HSEsol gives neutral germanium on the phosphorus site in NaGeP (No. 156) (72-atom cell) a theoretical largest spacing between adjacent energy levels near the Fermi level of 0.535 eV, a net μ_spin per cell of 1 Bohr magnetons and a largest on-site spin moment of 0.135 Bohr magnetons.

r2SCAN gives a neutral vacancy on the gallium sublattice (next to 7 Ga, 2 Ni and 2 Sc) in Ga10NiCoSc2 (No. 123) (28-atom cell) a mean density of states in a window of roughly ±0.4 eV centred on EF of 0.310 states/eV per atom.

r2SCAN gives a BiAuSr(11-20) slab (No. 186) (4.8 Å film) a CBM depth below vacuum of 3.08 eV.

vdW-DF3-opt2 gives Ca2TeCl2 (No. 164) a formation energy from the elements of -2.24 eV atom⁻¹.

rev-vdW-DF2 predicts that Al2Se3 (No. 8) has a theoretical bandgap of 1.48 eV. When Al2Se3 (wurtzite, P63mc) is measured, the band gap is 3.1 eV (298 K).

r2SCAN predicts that a mercury-for-aluminum substitution (10-fold site) in Al3Pd7 (No. 2) (1 in 9) has a cell parameter a of 4.092 Å, a lattice parameter b of 5.437 Å, a c lattice constant of 7.139 Å, an avg. dopant–NN distance (10 neighbors) of 2.752 Å and a per-atom volume change ΔV/V0 of 1.898 %.

r2SCAN predicts that a VBa2O4(001) slab (No. 139) (19.9 Å film) has an E_vac − E_VBM of 0.97 eV.

r2SCAN+SOC gives Pt2RuNb (No. 123) a mean density of states in a window of roughly ±0.4 eV centred on EF of 0.556 states/eV per atom.

HSE06 predicts that the (100) surface of YPd2Si2 (I4/mmm) (8.2 Å film) (remark: doubtful) has a mean density of states in a window of roughly ±0.2 eV centred on EF of 0.454 states/eV per atom.

r2SCAN+SOC gives a HgCd4SeTe4(100) slab (No. 44) (4.5 Å film) (remark: doubtful: it includes the strain energy of another functional's geometry) a surface energy γ of 0.21 J/m2.

r2SCAN predicts that a (001) film of VPt3 (about 9 Å thick ({0001} on the underlying hexagonal axes), with Rh for the outermost Pt) has a theoretical bandgap of 0.00 eV.

r2SCAN gives a NiRh5Ir4(110) slab (No. 123) (7.6 Å film) an average nearest-neighbor distance of 2.591 Å, an extent of the slab's atomic coordinates along the surface normal of 5.643 Å and a minimum distance between any two atoms of 2.475 Å.

PET-OMat-S (machine-learned potential) predicts that Mn substituting for Ti (next to 4 Pd and 4 Ti) in Ti2PdZn (F-43m) (1 in 16) has a substitution energy E_sub of 0.58 eV.

r2SCAN gives a neutral Mg-on-Ge antisite in Mg2ScGe (P4/mmm) (32-atom cell) a mean radial displacement of the defect's first coordination shell (positive outward) of 0.023 Å and a largest displacement magnitude among host-lattice atoms of 0.105 Å.

HSE06 predicts that a silicon-for-phosphorus substitution (site 1 of 5) in AlGa5P5As (No. 156) (1 in 15) (remark: doubtful: it includes the strain energy of another functional's geometry) has a substitution energy E_sub of 2.11 eV.

PET-OMat-S (machine-learned potential) gives a hafnium-for-titanium substitution in ordered TiIn0.5Ga0.5 (No. 123) (1 in 16) a substitution energy E_sub of 0.15 eV.

HSE12s predicts that an ordered In0.6Al0.4Sb(100) slab (No. 119) (6.8 Å film) has an E_vac − E_VBM of 5.01 eV.

r2SCAN gives NaBrF2 (P63/mmc) a cell parameter a of 3.738 Å and a c lattice constant of 11.81 Å.

HSE06 gives Sn3Ga3Au4 (No. 156) a formation energy from the elements of -0.16 eV atom⁻¹.

HSE12s predicts that an ordered ZrIn0.5Al0.5(100) slab (No. 119) (6.2 Å film) has a vacuum work function of 3.76 eV.

PBEsol+SOC gives a neutral Cu vacancy (14-fold site) in MgTiCu4 (P4/mmm) (24-atom cell) a mean density of states in a window of roughly ±0.4 eV centred on EF of 0.609 states/eV per atom, a largest on-site spin moment of 0.354 Bohr magnetons and a largest absolute orbital contribution to an atom's magnetic moment of 0.004 Bohr magnetons.

r2SCAN gives TcCaF6 (No. 225) (remark: doubtful: the average over energy may be far from the value at the Fermi level itself, and can even change the other way) a mean density of states in a window of roughly ±0.4 eV centred on EF of 1.033 states/eV per atom.

HISS predicts that Cd4Sr2CaBa (No. 6) (remark: doubtful: it includes the strain energy of another functional's geometry) has an alloy formation enthalpy from the R3m parent compounds BaSrCd2 and CaSrCd2 of 3.591 meV/atom.

SCAN+rVV10 predicts that Sn substituting for Ga in GaAl2AsSb2 (I-4m2) (1 in 5) (remark: doubtful: it includes the strain energy of another functional's geometry) has a substitution energy E_sub of 1.27 eV.

PBEsol gives a neutral vacancy on the magnesium sublattice (site 2 of 3) in SnMg4Sr2Ge3 (No. 115) (30-atom cell, from the pure elements) a defect formation energy of 2.12 eV.

r2SCAN gives an Ir4Cr(001) slab (No. 87) (5.7 Å film) a net spin moment of 0.37 μB/atom.

PBEsol predicts that a lithium-for-zinc substitution in SnZnMnSe4 (No. 74) (1 in 4) has a mean density of states in a window of roughly ±0.4 eV centred on EF of 0.415 states/eV per atom, an electron spin polarization in an energy window around EF of 15.12 %, a net μ_spin per cell of 13.01 Bohr magnetons and a largest on-site spin moment of 3.399 Bohr magnetons.

PBEsol gives an Y3NdS6(001) slab (No. 11) (10.6 Å film) a largest on-site spin moment of 3.056 Bohr magnetons.

PBEsol+DMFT predicts that a Pt2FeW(100) slab (No. 139) (5.7 Å film) has a largest long-lived d-shell local moment in the paramagnetic state of 2.648 Bohr magnetons and a maximum equal-time d-shell moment of 2.812 Bohr magnetons.

HSE06 predicts that a CsCl-type RuV(110) slab (12.6 Å film) has a mean density of states in a window of roughly ±0.2 eV centred on EF of 0.929 states/eV per atom.

r2SCAN predicts that an aluminum-for-rhodium substitution in RhMn3N (No. 115) (1 in 8) has a cell parameter a of 3.948 Å, a c lattice constant of 3.893 Å, an avg. dopant–NN distance (12 neighbors) of 2.816 Å and a per-atom volume change ΔV/V0 of 0.330 %.

SevenNet-0 (machine-learned potential) gives Sn2Al3RhSc3 (No. 189) an atomic volume of 19.8 A^3/atom.